DFT results

- CSb3 in P-3m1: r2SCAN+rVV10 volume 26.0 Å³/atom